Simulation summary

PdPt$_{5}$Ag$_{2}$ in #71 | PBEsol | formation energy -0.01 eV per atom
CsRbSe in #216 | LDA | formation energy -1.26 eV per atom
AgSr2LaSe4 in P2/m | PET-OMat-S (machine-learned potential) | formation energy -1.61 eV per atom
BaAuSn$_{3}$ in #107 | LDA | formation energy -0.58 eV per atom
MgIn$_{2}$SnO$_{6}$ in #164 | r2SCAN+rVV10 (remark: doubtful: it includes the strain energy of another functional's geometry) | formation energy -1.91 eV per atom
Ru$_{3}$Rh$_{2}$Al$_{5}$ in #10 | PBEsol | formation energy -0.84 eV per atom
InAlSn2 in P4/mmm | r2SCAN-L | formation energy 0.19 eV per atom
Ta$_{5}$W in #12 | HSE06 | formation energy -0.04 eV per atom
Ga2C in P63/mmc | mBEEF (remark: doubtful: it includes the strain energy of another functional's geometry) | formation energy 0.48 eV per atom
CdSiP$_{2}$ in #122 | r²SCAN | formation energy -0.29 eV per atom; vs expt.: formation enthalpy = -108.8 kJ/mol
WPt2In in P4/mmm | HSE06 | formation energy -0.31 eV per atom
La$_{3}$ZnN in #123 | HSE06 (remark: doubtful: it includes the strain energy of another functional's geometry) | formation energy -0.68 eV per atom
HfPt8 in I4/mmm | PBEsol | formation energy -0.53 eV per atom
MoRh2Al in P4/mmm | LDA (remark: doubtful: it includes the strain energy of another functional's geometry) | formation energy -0.64 eV per atom
ZrTeS4 in P2/m | r²SCAN (remark: doubtful: it includes the strain energy of another functional's geometry) | formation energy -0.88 eV per atom
TiVSi$_{2}$ in #10 | HSE06 (remark: doubtful: it includes the strain energy of another functional's geometry) | formation energy -0.47 eV per atom
Ti$_{3}$S$_{4}$Se$_{2}$ in #8 | HSE06 (remark: doubtful: it includes the strain energy of another functional's geometry) | formation energy -1.41 eV per atom
In$_{2}$Ga$_{2}$P$_{3}$Sb in #35 | PET-OMAD-S (machine-learned potential) | formation energy -0.19 eV per atom
ZrGaCd$_{2}$ in #139 | PBEsol | formation energy -0.18 eV per atom
Sn$_{3}$PbCl$_{4}$I$_{4}$ in #1 | LDA | formation energy -1.03 eV per atom
HfTi$_{2}$Ir$_{9}$ in #164 | PET-OMAD-S (machine-learned potential) | formation energy -0.73 eV per atom
ScTiB$_{4}$ in #191, superlattice, 1/1 stacking | LDA | formation energy -1.07 eV per atom
TiAuGa in #216 | RPA@r2SCAN | formation energy -0.38 eV per atom
TaNbAsSb in #7 | HSE06 | formation energy -0.42 eV per atom